Calculated properties

We ran PET-MAD-S 1.6 (machine-learned potential) on Ag2ClI (space group P3m1) and found that its ΔH_f is -0.5 eV per atom.